Computed values

Crystal & Space group & Method & Volume per atom [Å³/atom] \\
\hline
RhCu2Zn & I-4m2 & r2SCAN meta-GGA & 12.5 \\
RbPbYTe3 & P2_1/m & r2SCAN+rVV10 & 39.0 \\
La2Ni3AuSn4 & P-4m2 & r2SCAN meta-GGA & 21.2 \\
Hf2TiIr2In3 & Amm2 & r2SCAN meta-GGA & 19.0 \\
WIr2Al8 & Immm & r2SCAN meta-GGA & 15.1 \\
C20H20Cl4CuN14 & P-1 & r2SCAN+rVV10 & 11.0 \\
Ba3TiP3 & Cmce & r2SCAN+rVV10 & 30.6 \\
Ag8Zn3Al2 & C2/m & r2SCAN meta-GGA & 17.3 \\